DFT results

| Formula | Case | Theory | Shortest Bi–S interatomic distance [angstrom] |
|---|---|---|---|
| single Bi atom on freestanding monolayer 1H-MoS2 with one Mo and three adjacent S atoms removed from the upper face | where it lands from above | r2SCAN+rVV10 | 2.73 |